First-principles data

Crystal & System & Method & Formation energy E$_{f}$ [eV] \\
\hline
SnScSbTe4 & neutral Sn-on-Sb antisite in a sheet, 28-atom cell, from the pure elements & DFT (LDA) & -0.3 \\